Calculated properties

At the r²SCAN+rVV10 (on a learned potential's structures, which DFT didn't relax again where its forces were small, with any size correction from that potential's own relaxations) level, BiTbCl₆ (Amm2) (ion: Cl, by: vacancy, directions: 1) (remark: here with no correction for the supercell's size) shows a V_Cl hopping barrier E_mig for the easiest percolating pathway of 0.518 eV.